Within DFT-r2SCAN, CeNiBiH2 [P63/mmc] (remark: the magnetic order is undecided) is found to have a largest atomic moment of 1.00 μB, a magnetisation of 0.00 T and a size of the spin polarisation at Fermi level of 0.00 %.